Simulation summary

* amorphous indium-gallium oxide (1:1 In:Ga), Ga atom (bonded to 4 O; 3.66 Å from the defect) at an O vacancy with one H 2.1 Å away (charge -1; as H on metal; the missing O was bonded to 2 In and 1 Ga; the metals nearest to the vacant site are Ga at 1.6 Å, In at 2.0 Å, In at 2.2 Å, In at 3.7 Å and Ga at 3.7 Å): LAK on r2SCAN geometries (remark: such values missed their lab check; a learned potential made the glass; it may ionize in a larger cell; metals trap two of the electrons, and in HSE06 such forms are almost never as stable as charge +1; the sign means little, as η is near 1) quadrupole coupling C_Q of ⁷¹Ga 21.2 MHz
* amorphous phase of In-Ga-Zn-O with 1:2:1 cation stoichiometry, Ga atom (bonded to 5 O; 3.71 Å from the defect) at an O vacancy holding one H (charge +1; as H on metal; the missing O was bonded to 1 In and 2 Zn; nearest metals Zn at 1.9 Å, In at 1.9 Å, Zn at 1.9 Å, Ga at 3.5 Å and Ga at 3.7 Å): HSE06 on r2SCAN geometries (remark: such values missed their lab check; a learned potential made the glass; includes a lasting rearrangement of the glass) quadrupole coupling C_Q of ⁷¹Ga 16.7 MHz
* amorphous gallium-zinc oxide (1:5 Ga:Zn), Ga atom (bonded to 4 O; 2.62 Å from the defect) at interstitial H (charge +1; as a hydroxyl; nearest metals Ga at 2.4 Å, Zn at 2.4 Å, Zn at 2.5 Å, Ga at 2.6 Å and Zn at 2.7 Å): HSE06 on r2SCAN geometries (remark: such values missed their lab check; a learned potential made the glass) quadrupole coupling C_Q of ⁷¹Ga 10.3 MHz
* amorphous gallium-zinc oxide (1:1 Ga:Zn), Ga atom (bonded to 4 O; 3.46 Å from the defect) at an O vacancy (charge 0; the missing O was bonded to 1 Ga and 3 Zn; nearest metals Zn at 1.4 Å, Zn at 1.8 Å, Zn at 2.1 Å, Ga at 2.2 Å and Ga at 3.5 Å): HSE06 on r2SCAN geometries (remark: such values missed their lab check; a learned potential made the glass) quadrupole coupling C_Q of ⁷¹Ga 16.6 MHz
* amorphous indium-gallium oxide (1:5 In:Ga), Ga atom (bonded to 4 O; 3.20 Å from the defect) at interstitial H (charge -1; as a hydroxyl; nearest metals Ga at 2.6 Å, Ga at 2.6 Å, Ga at 2.8 Å, Ga at 2.8 Å and In at 3.0 Å): HSE06 on r2SCAN geometries (remark: such values missed their lab check; a learned potential made the glass; the structure isn't a minimum in HSE06; metals trap two of the electrons, and in HSE06 such forms are almost never as stable as charge +1; includes a lasting rearrangement of the glass) quadrupole coupling C_Q of ⁷¹Ga -17.5 MHz
* amorphous phase of In-Ga-Zn-O with 1:4:1 cation stoichiometry, Ga atom (bonded to 4 O; 3.35 Å from the defect) at an O vacancy with one H 2.0 Å away (charge -1; as H on metal; the missing O was bonded to 1 In and 2 Ga; the metals nearest to the vacant site are Ga at 1.5 Å, In at 1.6 Å, Ga at 2.3 Å, Ga at 3.3 Å and Zn at 3.6 Å): r2SCAN (remark: such values missed their lab check; a learned potential made the glass; metals trap two of the electrons, and in HSE06 such forms are almost never as stable as charge +1; the sign means little, as η is near 1) quadrupole coupling C_Q of ⁷¹Ga 14.3 MHz, field-gradient asymmetry η 0.91
* Ga2O3 (amorphous), Ga atom (bonded to 4 O; 3.90 Å from the defect) at an O vacancy holding one H (charge +1; as H on metal; the missing O was bonded to 3 Ga; nearest metals Ga at 1.9 Å, Ga at 2.0 Å, Ga at 2.4 Å, Ga at 2.8 Å and Ga at 3.6 Å): LAK on r2SCAN geometries (remark: such values missed their lab check; a learned potential made the glass) quadrupole coupling C_Q of ⁷¹Ga -11.0 MHz
* amorphous In-Ga oxide (In:Ga = 1:2), Ga atom (bonded to 4 O; 3.50 Å from the defect) at interstitial H (charge -1; as H on metal; nearest metals Ga at 1.7 Å, In at 1.9 Å, Ga at 3.1 Å, Ga at 3.2 Å and In at 3.2 Å): r2SCAN (remark: such values missed their lab check; a learned potential made the glass; usually not the lowest form at this charge; includes a lasting rearrangement of the glass) quadrupole coupling C_Q of ⁷¹Ga -11.1 MHz, field-gradient asymmetry η 0.77
* amorphous Ga-Zn oxide (Ga:Zn = 2:1), Ga atom (bonded to 4 O at 1.82 to 1.90 Å), defect-free, quenched sample 8: LAK on r2SCAN geometries (remark: such values missed their lab check; a learned potential made the glass) quadrupole coupling C_Q of ⁷¹Ga 14.8 MHz
* amorphous gallium-zinc oxide (5:1 Ga:Zn), Ga atom (bonded to 5 O at 1.84 to 2.09 Å), defect-free quenched configuration #8: r2SCAN with semicore states (remark: such values missed their lab check; a learned potential made the glass) quadrupole coupling C_Q of ⁷¹Ga -16.7 MHz
* amorphous phase of In-Ga-Zn-O with 3:2:1 cation stoichiometry, Ga atom (bonded to 4 O; 2.57 Å from the defect) at interstitial H (charge -1; as H on metal; nearest metals Zn at 1.8 Å, In at 1.9 Å, Ga at 2.6 Å, Ga at 3.0 Å and In at 3.0 Å): r2SCAN (remark: such values missed their lab check; a learned potential made the glass; usually not the lowest form at this charge) quadrupole coupling C_Q of ⁷¹Ga -19.9 MHz, field-gradient asymmetry η 0.49
* amorphous phase of In-Ga-Zn-O with 2:3:1 cation stoichiometry, Ga atom (bonded to 5 O; 2.51 Å from the defect) at an O vacancy holding two H (charge +2; as one H on metal and a hydroxyl; the missing O was bonded to 2 In and 2 Ga; nearest metals Ga at 1.9 Å, Ga at 2.4 Å, In at 2.5 Å, In at 3.0 Å and In at 3.4 Å): LAK on r2SCAN geometries (remark: such values missed their lab check; a learned potential made the glass) quadrupole coupling C_Q of ⁷¹Ga 20.4 MHz